DFT results

PBE0@PBE predicts that ordered Mg0.5Zn0.5WO4 (P2) ((001) biaxial strain, ε_∥ = +2%, ε_⊥ = 0) has a calculated lowest direct band-gap energy E_dir of 5.568 eV.

PBE0@PBE predicts that Mg2CdZn3O6 (Pmmm) ((001) biaxial strain, ε_∥ = +1.6%, ε_⊥ = 0) has a calculated lowest direct band-gap energy E_dir of 3.574 eV.